Simulation summary

formula & case & functional & remark & Mo-Cl distance in the transition state (breaking bond) [Å] & magnitude of the transition state's imaginary frequency (rigid slab) [cm-1] & net Bader charge on the adsorbate in the transition state [e] & zero-point correction to the forward barrier [eV] \\
\hline
elementary step MoO$_2$Cl$_2$* → MoO$_2$Cl* + Cl* on CH$_3$-covered Mo(110) with 7.1 preadsorbed CH$_3$ per nm² & 1.12 nm² cell & rev-vdW-DF2 & the layer rearranges into a higher form than its reference, and a lower one may exist & 3.05 & 65 & -2.00 & -0.01 \\